At the r²SCAN level, cubic ScPb2TaO6 (P = 12 GPa) shows an electron effective mass m* of 0.28 m_0.

At the r²SCAN level, CH2ClI (Pna21) (+1% biaxial strain in the (001) plane, other dimensions held) shows an electron effective mass m* of 1.42 m_0.

At the PBEsol level, Sn2TiO4 (P42/mbc) (+1.5% biaxial strain in the (001) plane) shows an electron effective mass m* of 1.11 m_0.

According to r²SCAN, scotlandite (PbSO3) (under +2.4% shear between [010] and [100]) has an electron effective mass m* of 0.70 m_0.

At the PBEsol level, Cd3Zn2Te4Se (Cm) (P = 1.5 GPa) shows an electron effective mass m* of 0.07 m_0.

According to PBEsol, ScInS2 (P63/mmc) (remark: doubtful: the gap is so narrow that the bands may be inverted) has an electron effective mass m* of 0.38 m_0.

At the r²SCAN level, ZnCdSi2As4 (I-4) shows an electron effective mass m* of 0.10 m_0.

According to r²SCAN, Li2CdSiS2Se2 (Cc) (biaxially strained by +0.75% in the (001) plane) has an electron effective mass m* of 0.24 m_0.